DFT results

OsCs3O4 [I4/mmm, no. 139] by WC (remark: doubtful: it includes the strain energy of another functional's geometry) => E_f -1.39 eV atom⁻¹